Calculations on ReSSe in P3m1 with r²SCAN+D3(BJ) yield a mean density of states in a window of roughly ±0.4 eV centred on E_F of 0.843 states/eV per atom.

With BLYP, we obtain for RbKZnO2 in I4mm an atomic volume of 23.8 A^3/atom.

With r2SCAN, we obtain for Ga2CS in I-42d (on the lattice of Al2CS) a lowest zone-centre optic mode frequency (negative when imaginary) of 118.0 1/cm, an average high-frequency dielectric constant of 7.158 and a long-wavelength index of refraction (isotropic average) of 2.675.

With HSE06, we obtain for Ti3Mo2 in R-3m a ΔH_f of -0.09 eV per atom.